DFT results

CaZr<sub>2</sub>N<sub>3</sub> (space group Pnma, no. 62) by DFT-r2SCAN → formation energy -1.78 eV per atom
MgHgSi<sub>2</sub>As<sub>4</sub> (space group I-4, no. 82) by DFT-r2SCAN → formation energy -0.24 eV per atom
PrRhAl (space group Pnma, no. 62) by DFT-r2SCAN → density 7.26 g/cm³, energy above competing phases -24 meV/atom, states at Fermi level 0.62 per eV per atom
ZnCo<sub>2</sub>O<sub>4</sub> (space group Fd-3m, no. 227) by DFT-r2SCAN → density 6.27 g/cm³, energy above competing phases -58 meV/atom, cohesive energy 4.68 eV/atom